Simulation summary

## diamond-cubic Ge (space group Fd-3m), Al on Ge's site next to interstitial Li, at the measured lattice, charge 0, C3v symmetry, local vibrational mode: the highest of 4, shared by the defect's Al and Li
DFT-HSE06 results
harmonic frequency calculated in the 64-atom host supercell with one k-point: 473 cm-1

## monoclinic HfO2 (space group P21/c), Si on Hf's site next to W on Hf's site, charge -1, spin 1/2, about C1 symmetry, nucleus: W with 7 O at 2.04 to 2.18 Å, part of the defect and with the most spin
DD-PBE0 on HSE06 geometries results
remark: transition-metal guests' couplings missed their lab check; may be spin-contaminated; the orbital term is left out, and may be large; the isotropic part lacks core polarization
anisotropic ¹⁸³W hyperfine coupling constant b (A∥ = a + 2b): -18.6 MHz